Simulation summary

- 4H-CSi (space group P6_3mc, No. 186), substitutional Mg on the Si site next to substitutional vanadium on the Si site, 4H polytype, charge -2, spin 1/2, on the quasi-cubic site of Si and the quasi-cubic site of Si, about C1 symmetry, nucleus: Si with 4 C at 1.81 to 1.91 Å, 3.1 Å from the atom with the most spin: PBEsol on HSE06 geometries net spin on the atom (in its Voronoi cell) 0.010 electrons
- monoclinic HfO2, Mg–W complex (Mg_Hf–W_Hf), charge -2, spin 1, about C1 symmetry, nucleus: Hf with 7 O at 2.06 to 2.25 Å, 3.41 Å from the atom with the most spin: HSE net spin on the atom (in its Voronoi cell) 0.004 electrons, net d spin on the atom (in its PAW sphere) 0.003 electrons